Simulation summary

When the etch step (*Si)2(*SiH)Si(OH) + H2O2(g) → (*Si)(*SiH)Si(OH)2 + *Si(OH) (H2O2 breaking the Si-Si back bond) on hydrogen-passivated Si(100)-2×1 surface with one hydrogen atom on each dimer atom (cell area 1.18 nm²) is calculated with HSE06-D3(BJ)//r2SCAN+rVV10 (remark: not checked against measurements), the adsorption energy before reaction (negative if bound) is -0.43 eV and the reaction energy (from the separated reactants to the product) is -4.16 eV.
We ran r2SCAN+rVV10 on a shorted capacitor of wurtzite Al0.75Y0.25N (0001) between Zr(0001) electrodes (8 cation planes thick, ordered alloy with zigzag chains of the rarer cation, hcp Zr strained to fit the film, single domain) (remark: the same calculation in HSE06 missed its lab check; an interface reacted; a band edge is near the Fermi level in r2SCAN+rVV10, so carriers may spill into the film) and found that its electron barrier (interface that the polarization points away from) is 0.22 eV, its electron barrier (interface that the polarization points toward) is 1.45 eV, its hole barrier (interface that the polarization points away from) is 3.06 eV and its hole barrier (interface that the polarization points toward) is 1.83 eV.
When Os on Zr's site in monoclinic ZrO2 (P21/c) (charge +3, spin 1/2, about C1 symmetry, nucleus: Zr with 7 O at 2.04 to 2.30 Å, 3.48 Å from the atom with the most spin) is calculated with DD-PBE0 on HSE06 geometries (remark: hardly checked against measurements for such a metal; the isotropic part lacks core polarization), the axial ⁹¹Zr hyperfine coupling b (A∥ = a + 2b) is -2.11 MHz.
We ran optB86b-vdW on single-layer ZrSe2 capped with an oppositely oriented CdCl2 monolayer in the AbC BaC arrangement (stacking sequence read from the bottom up, capital letters denote anions, lattice-matched by strain) (remark: not checked against measurements; sensitive to the choice of valence shells) and found that its energy relative to AbC AcB stacking is 9.27 meV per unit cell and its interlayer spacing between the facing atomic planes is 3.096 Å.
We ran PBEsol on HSE06 geometries on an In-on-P antisite defect (In_P) in ZB indium(III) phosphide (charge +3, spin 1/2, about Cs symmetry, nucleus: P with 4 In at 2.56 to 2.60 Å, 3.31 Å from the atom with the most spin, mean of 2 alike) (remark: this charge is never the stable one) and found that its net spin on the atom (in its Voronoi cell) is 0.070 electrons.
When La on Hf's site next to La on Hf's site in HfO2 (Pca21) (charge -1, spin 1/2, about C1 symmetry, nucleus: La with 8 O at 2.22 to 3.01 Å, part of the defect, 6.37 Å from the atom with the most spin) is calculated with DD-PBE0 on HSE06 geometries (remark: this charge is never the stable one; the defect's images may have set the spin's place; the electron may be partly the host's own; the isotropic part lacks core polarization), the isotropic ¹³⁹La hyperfine coupling a is -0.68 MHz and the axial ¹³⁹La hyperfine coupling b (A∥ = a + 2b) is 0.17 MHz.
We ran r²SCAN on vacancy-mediated migration of Fe in Nb4N3 (I4/mmm) (on the Nb sublattice, in a pair with one Nb vacancy) (remark: not checked against measurements) and found that its solute-vacancy binding energy (positive if they attract) is 0.10 eV.
We ran rev-vdW-DF2//r2SCAN+rVV10 on the etch step (*O)2SiF2 + HF(g) + H2O(g) → (*O)SiF3 + *OH + H2O(g) (HF breaking the Si-O back bond, with H2O as the proton's relay; once the site has reacted with 1 HF) on amorphous SiO2 with 1.4 × 10¹⁴ free OH groups/cm² (Si center, neighbors before reaction F (1.58 Å), F (1.58 Å), O (1.59 Å) and O (1.60 Å), scission of the 1.60 Å bond, 1.45 nm² cell) (remark: r2SCAN+rVV10 missed its lab check on barriers; a better way to the gas may need less; a higher saddle may lie on the way; one patch of a glass that a learned potential made; one site of one small amorphous model; the saddle covers only a later part of the step; the saddle may be that of another motion; the surface is metastable, as it has a lower form) and found that its overall barrier (largest rise from any state to a later one, desorption included) is 1.06 eV.
We ran HSE06 on C on Si's site near the interface of nitrided SiO2 on the polar faces of 4H-SiC (0.9 Å into the amorphous SiO2 from interface 2, the C face, (000-1), of 4H-SiC against nitrided SiO2, at a site bonded to 1 C + 3 O) (remark: one site in one model; its depth differs with its charge; this method missed its lab check) and found that its isotropic C-13 hyperfine coupling of the atom with the most spin (charge state +1) is 95.6 MHz.
We ran r2SCAN + harmonic transition-state theory on migration of the I interstitial in PtAl2 (platinum dialuminide) (Fm-3m) (ground state I on a Pt site with the Pt atom pushed out, 1 bar each of HI and H2, dilute limit, no compound formation) (remark: not checked against measurements; the lowest interstitial has a host atom off its site, which may take a high barrier to reach; in the undisturbed crystal it would dissolve less, bind to vacancies much more strongly and perhaps move faster) and found that its log10 of the permeability in atoms/(m s) (100 °C) is -49.9, its log10 of the permeability in atoms/(m s) (400 °C) is -19.6 and its log10 of the permeability in atoms/(m s) (800 °C) is -5.6.
When the Cd-S pair (Cd_Ga–S_N) in wurtzite gallium(III) nitride (P63mc) (charge 0, Cs symmetry, local vibrational mode: the 3rd highest of 3, mainly a stretch of Cd-S, in a phonon gap) is calculated with r²SCAN (remark: its lab check passed, but had no case like this), the isotope shift of the harmonic wavenumber (³⁴S in place of ³²S at the defect's S) is -8.0 cm-1.
We ran PBEsol on Ru adatom at a close-packed Nb(110) step (remark: the same calculation in r2SCAN+rVV10 missed its lab check on metal adatoms; the adatom is metastable, as it's lower once it enters or rearranges the surface) and found that its adsorption energy at the step's foot, from the free atom (negative if bound) is -7.853 eV.